Simulation summary

[TASK] O-site N near the a-Al₂O₃/a-In₃GaZn₂O₈ interface, d_int = 0.1 Å (in a-In₃GaZn₂O₈, from interface #1) (remark: one site in one model; a metastable level in HSE06; the glass itself may hold the carrier; includes a wider rearrangement of the stack; an unsure charge correction; its depth differs with its charge; the same calculation in HSE06 missed its lab check): E(+3/+2) − EV, with EV of amorphous In₃GaZn₂O₈ = 1.79 eV
[HSE06] Hf-site Zn near the a-HfO₂/a-In₃GaZn₂O₈ interface, 0.9 Å from interface 2 in a-HfO₂, coordinated by 8 O (remark: one site in one model; the glass itself may hold the carrier; includes a wider rearrangement of the stack; involves a charge at which the stack's own anions bond to each other; not converged with the cell's size; this method missed its lab check): E(+2/0) − EV, with EV of amorphous In₃GaZn₂O₈ = 0.94 eV, energy from the +2/0 transition level up to the amorphous In₃GaZn₂O₈ CBM = 1.33 eV, E(+2/0) − EV, with EV of amorphous HfO₂ = 0.89 eV, energy from the +2/0 transition level up to the amorphous HfO₂ CBM = 4.66 eV